{"compound": "NH₄MgF₃", "space_group": "I4/mcm", "method": "r2SCAN", "formation energy [eV per atom]": -1.9}
{"compound": "Cu₃WO₆", "space_group": "Pa3̄", "method": "r2SCAN", "formation energy [eV per atom]": -1.4}